SiH₂Br₂* → SiHBr₂* + H* on Si-terminated ZrSi₂(021) (c < a < b) / harmonic transition-state theory on optB88-vdW//rev-vdW-DF2 (remark: the same calculation in rev-vdW-DF2 missed its lab check on barriers) / log10 of the forward rate coefficient in s⁻¹ at 200 °C 11.7 / log10 of the forward rate coefficient in s⁻¹ at 300 °C 11.9 / log10 of the forward rate coefficient in s⁻¹ at 400 °C 12.1 / log10 of the reverse rate constant in s⁻¹ at 300 °C, per site at unit coverages 1.8 / log₁₀ of the surface reaction probability per collision from the gas phase at 300 °C -0.3
As-doped wurtzite GaN (4.17% anion substitution), stress-free, Ga48N46As2 cell, single domain / DFT-LDA (remark: not checked against measurements) / C11 346 GPa / C12 131 GPa / C13 95 GPa / C33 389 GPa / C44 91 GPa
amorphous ternary oxide containing gallium and zinc in a mole ratio of 1 to 1, Ga atom (bonded to 5 O; 3.78 Å from the defect) at an O vacancy with one H 2.2 Å away (charge -1; as H on metal; the missing O was bonded to 1 Ga and 3 Zn; the metals nearest to the vacant site are Zn at 1.5 Å, Zn at 1.9 Å, Zn at 2.1 Å, Ga at 2.3 Å and Ga at 3.4 Å) / HSE06 on r2SCAN geometries (remark: such values missed their lab check; a learned potential made the glass; the structure isn't a minimum in HSE06; metals trap two of the electrons) / C_Q (e²qQ/h) of ⁷¹Ga -21.4 MHz
bilayer of GaSe-type GaInS2 (S-In-Ga-S from the bottom) on SnSe2 in AbC CbbC stacking, sites lettered from the bottom, anions in capitals, strained to a common lattice / rev-vdW-DF2 (remark: not checked against measurements) / potential step ΔV (upper minus lower vacuum) 287.0 mV
beta-silicon nitride in P6₃/m, Al_Si–Al_Si center, in its lowest form at each charge / r2SCAN meta-GGA (remark: not checked against measurements) / algebraically smallest eigenvalue of Pij, the elastic dipole tensor, in the 0 charge state (positive if the crystal expands) 0.3 eV / median of the three elastic dipole tensor eigenvalues for the defect with charge 0 (positive when the crystal tends to expand) 14.3 eV / largest principal value of the elastic dipole tensor in charge state 0 (positive for lattice expansion) 18.0 eV
amorphous In-Ga-Zn oxide (In:Ga:Zn = 1:1:4), Zn atom (bonded to 4 O; 3.79 Å from the defect) at an O vacancy holding one H (charge -1; as H on metal; the missing O was bonded to 1 In and 2 Zn; nearest metals Zn at 1.6 Å, Zn at 1.8 Å, In at 1.8 Å, In at 2.8 Å and Zn at 2.8 Å) / r2SCAN meta-GGA (remark: not checked against measurements; a learned potential made the glass; metals trap two of the electrons, and in HSE06 such forms are almost never as stable as charge +1; without the cell's charged background, about 0.2 eV higher per unit of positive charge; with the core hole its sign may differ) / initial-state Zn 1s core-level shift (CLS) from the mean Zn binding energy in the defect-free film 0.36 eV / Zn 1s BE shift (initial state only, same atom, defective minus pristine) -0.03 eV
bare monoclinic HfO2(-111), reaction InMe2* → InMe* + Me* (further dissociation; following InMe3 → InMe2* + Me*; the grafted In is bonded to two O of the surface), 1.31 nm² cell / r2SCAN+rVV10 / TS bond length of the new C-Hf bond 2.43 angstrom / saddle-point distance R(In···C) of the bond broken in the reaction 2.68 angstrom
YF₃ (010), reaction Y* + 3 F* + CO(g) → Y vacancy + YF3(CO)(g) at a top Y atom (originally bonded to 8 F), 1.66 nm² cell / r2SCAN+rVV10 (remark: not checked against measurements) / overall energy of reaction per atom etched 6.02 eV